DFT results

Formula	Space group	System	Functional	Remark	Result
reaction cyclo[C(CH3)CH2CH2CHCH]* → MeCpH* + H* on Sc/Si-terminated ScSi(010) (axes c < a < b)	-	MeCpH: 1-methylcyclopentadiene	rev-vdW-DF2	the barrier may be too low, as DFT didn't follow the whole path	C-H distance in the transition state (breaking bond) 1.83 Å; magnitude of the transition state's imaginary frequency (rigid slab) 597 cm-1; net Bader charge on the adsorbate in the transition state -1.25 e; zero-point correction to the forward barrier -0.19 eV
amorphous InGaZnO4 of low density (5.24 g/cm³)	-	O atom (bonded to 2 In and 1 Zn; 3.81 Å from the defect) at interstitial H (charge +1; as a hydroxyl; nearest metals Ga at 2.5 Å, Ga at 2.6 Å, Zn at 2.6 Å, In at 2.7 Å and Ga at 2.9 Å)	r2SCAN	such values missed their lab check; a learned potential made the glass	quadrupole coupling C_Q of ¹⁷O 4.12 MHz; field-gradient asymmetry η 0.70
amorphous In-Ga-Zn oxide (In:Ga:Zn = 2:2:1)	-	O atom (bonded to 3 In and 1 Zn at 2.06 to 2.19 Å), defect-free, quenched sample 5	LAK on r²SCAN geometries	such values missed their lab check; a learned potential made the glass; the sign means little, as η is near 1	quadrupole coupling C_Q of ¹⁷O -2.55 MHz
reaction IrBr(CO)<sub>2</sub>(g) → Ir(CO)<sub>2</sub>(g) + Br(g)	-	-	ωB97M-V//ωB97X-D3(BJ)	not checked against measurements; includes a large, rough spin-orbit shift	bond dissociation energy at 0 K 3.17 eV
gaseous AlBr3(C2H4)	-	name: tribromo(ethylene)aluminium	ωB97M-V//ωB97X-D3(BJ)	-	C 2p share of the extra electron's orbital in the relaxed anion 83 %; Br 4p share of the extra electron's orbital in the relaxed anion 5 %; root-mean-square radius of the extra electron's orbital in the relaxed anion 1.8 Å
clean (111) surface of copper	-	reaction [C2H5S]* + HfCl4 → Cl* + [C2H5S]HfCl3 at a full inhibitor layer of ethanethiol (bound by EtSH → C2H5S* + ½ H2; 6.1 per nm²), supercell area of 1.48 nm²	optB88-vdW//r²SCAN+rVV10	not checked against measurements; a lower path may exist; the top may be a constrained point on the way into the layer	transition-state energy (relative to the separated reactants) 0.83 eV
Ir	Fm-3m	ledge along [010] on the (100)-oriented surface, unreconstructed, monatomic step, from vicinal (301), terrace width 5.8 Å	r²SCAN+rVV10 on rescaled PBEsol geometries	such dipoles came out smaller than the few measured ones	step dipole moment per period (positive if it lowers the work function) 0.290 D
the product complex of the gas-phase reaction Hf(CH3O)(MeCp)2(CH3) + HOSiH2OSiH2OH → Hf(OSiH2OSiH2OH)(MeCp)2(CH3) + CH3OH	-	singlet; second reactant: a molecular model of a pair of neighbouring silanols; surface modeled: silica	ωB97M-V//ωB97X-D3(BJ)	not checked against measurements	enthalpy at 298 K relative to the separated reactants -83.5 kJ/mol
Al3Sc	Pm-3m	Hf on Sc's site	optB86b-vdW on r²SCAN geometries	not checked against measurements	solution energy (against bulk Hf and bulk Sc) 0.31 eV
180° domain wall on (100) in polar orthorhombic (Pca21) HfO<sub>2</sub>	-	with the tetragonal pattern kept and the polar layers in register	r²SCAN+rVV10	-	mean bond length of Hf (inside a domain) 2.143 Å; mean bond length of Hf (at the wall) 2.142 Å; mean bond length of Hf (at the moving wall's transition state) 2.145 Å
amorphous multicomponent oxide with In, Ga and Zn cations in a mole ratio of 3:1:2	-	O atom (bonded to 1 In and 3 Zn; 3.86 Å from the defect) at interstitial H (charge +1; as a hydroxyl; nearest metals Zn at 2.4 Å, In at 2.5 Å, In at 2.7 Å, Ga at 3.0 Å and In at 3.0 Å)	r2SCAN	not checked against measurements; a learned potential made the glass; without the cell's charged background, about 0.2 eV higher per unit of positive charge; with the core hole its sign may differ	initial-state O 1s binding-energy shift (relative to its element's mean in the defect-free film) 0.21 eV; initial-state O 1s binding-energy shift (relative to the same atom without the defect) 0.06 eV
hydroxylated (1-102) surface of α-Al<sub>2</sub>O<sub>3</sub> at OH coverages of 4.1 nm⁻² (terminal) and 4.1 nm⁻² (bridging)	-	band of the O-H stretch of hydrogen-bonded OH bonded to three Al (5 modes per cell), simulation cell of 1.2 nm²	PBEsol	not checked against measurements; rough, from few k-points	infrared intensity (per cell, summed over both in-plane directions) 9600 km/mol
Hf(N(CH3)2)3(NH2) adsorbed on Hf/N-terminated HfN(100)	-	-	optB88-vdW//rev-vdW-DF2	the same calculation in rev-vdW-DF2 missed its lab check	formation energy (against Hf(s), CH4(g), NH3(g) and H2(g)) -0.81 eV
am-Ga<sub>2</sub>O<sub>3</sub>	-	O atom (bonded to 3 Ga; 3.15 Å from the defect) at an O vacancy (charge +2; the missing O was bonded to 3 Ga; nearest metals Ga at 2.1 Å, Ga at 2.4 Å, Ga at 3.0 Å, Ga at 3.2 Å and Ga at 3.5 Å)	HSE06 on r²SCAN geometries	such values missed their lab check; a learned potential made the glass; the structure isn't a minimum in HSE06; includes a lasting rearrangement of the glass	quadrupole coupling C_Q of ¹⁷O 5.71 MHz
substitutional aluminum at the Hf site in the 180° polarization domain wall lying on (100) in Pca2_1 HfO<sub>2</sub>	-	wall without tetragonal-mode reversal or polar-layer shift, moving with O kept inside its cation tetrahedron, one q = -1 defect per 51 Å² of wall, located at (0, 0, 0) in the non-polar parent cell	r²SCAN on r²SCAN+rVV10 geometries	not checked against measurements; the fixed cell favours places midway through a step; depends on the cell's width; uncorrected for its images' field, which can attract the wall	barrier for the wall to step through the defect (easier direction) 0.192 eV; barrier for the wall to step through the defect (harder direction) 0.195 eV; highest overall climb for the wall to pass the defect (easier direction) 0.387 eV; highest overall climb for the wall to pass the defect (harder direction) 0.398 eV
a-HfO<sub>2</sub>/a-SiO<sub>2</sub> stack (model 2)	-	O atom (bonded to 3 Hf at 2.06 to 2.11 Å; 5.3 Å into the amorphous HfO2 from the interface) in a stack	PBEsol ΔSCF on HSE06 geometries	atoms' shifts narrowly missed their lab check; one small model of the interface	core-level O 1s binding-energy shift (relative to the mean line inside the amorphous HfO2) 0.00 eV; initial-state part of the O 1s shift (relative to the mean line inside the amorphous HfO2) -0.05 eV; final-state (screening) part of the O 1s shift (relative to the mean line inside the amorphous HfO2) 0.05 eV
Sigma-3 (55-1)/(117)[1-10] asymmetric tilt grain boundary in face-centered cubic Au	-	-	RPBE	the same calculation in r2SCAN missed its lab check; sensitive to the k-points	grain boundary energy 0.188 J/m²
N vacancy close to the Si(001)/Si<sub>3</sub>N<sub>4</sub> interface	-	0.2 Å into the a-Si<sub>3</sub>N<sub>4</sub> layer from interface 2, bonded to 3 Si, E<sub>F</sub> at E<sub>V</sub>(Si), reference: N<sub>2</sub> molecules	HSE06	one site in one model; not checked against measurements	formation energy (charge +3) 2.02 eV; formation energy (charge +2) 2.10 eV; formation energy (charge 0) 2.73 eV; formation energy (charge -1) 3.44 eV
the gas-phase ion-pair formation e⁻ + InH2(hmds) → InH2⁺ + hmds⁻ + e⁻	-	hmds: bis(trimethylsilyl)amido	ωB97M-V//ωB97X-D3(BJ)	not checked against measurements	thermochemical threshold energy at 0 K 7.58 eV
wurtzite BeO alloyed with Mg at 16.7% of the cation sites	-	zero external stress, random alloy modelled by one Be<sub>40</sub>Mg<sub>8</sub>O<sub>48</sub> SQS	HSE06	this method missed its lab check	computed band gap (counting any defect levels) 8.2 eV
polar orthorhombic (Pca21) HfO2 with Yb on 12.5% of the cation sites and compensating vacancies on 3.12% of the O sites	-	stress-free, one quasi-random Hf28Yb4O62 cell, uniform polarization reversal with oxygen crossing the cation planes, through Pbcm	HSE06 on r²SCAN+rVV10 geometries	4f levels left out	computed band gap (at the transition state) 4.9 eV
a parallel bilayer of PtSe2 on GaSe in AbbA BcA stacking	-	sites lettered from the bottom, anions in capitals, strained to a common lattice	rev-vdW-DF2	not checked against measurements; sensitive to the choice of valence shells	interlayer spacing between the facing atomic planes 3.048 Å
gas-phase dissociative ionization e⁻ + MgCl(NHtBu) → MgCl⁺ + NHtBu + 2 e⁻	-	-	PBE0-D3(BJ)//ωB97X-D3(BJ)	not checked against measurements	thermochemical threshold energy at 0 K 10.92 eV
gas-phase ligand-exchange reaction WCl<sub>6</sub> + Al(CH<sub>3</sub>)<sub>3</sub> → W(CH<sub>3</sub>)Cl<sub>5</sub> + Al(CH<sub>3</sub>)<sub>2</sub>Cl	-	-	PBE0-D3(BJ)//ωB97X-D3(BJ)	not checked against measurements	reaction enthalpy at 298 K -52.9 kJ/mol